We ran r2SCAN+rVV10 on yttrium sulfide (Y2S) [P-3m1] and found that its 450 nm reflectance is 41 %, its 550 nm reflectance is 45 %, its 633 nm reflectance is 53 % and its 650 nm reflectance is 53 %.

We ran r2SCAN+rVV10 on In2GaBi [P4/mmm] and found that its imaginary part of the dielectric constant due to interband transitions at 3 eV is 7.9 and its imaginary part of the dielectric constant due to interband transitions at 5 eV is 1.5.

We ran r²SCAN on intermetallic La2MgSn2 [P4/mbm] and found that its N(E_F) including spin-orbit coupling is 0.42 per eV per atom.

When S4SiSr2 [Pnma] is calculated with r²SCAN, the electron mass parallel to the b-axis is 0.44 mₑ, the electron effective mass along the a axis is 0.76 mₑ and the electron effective mass along c is 1.8 mₑ.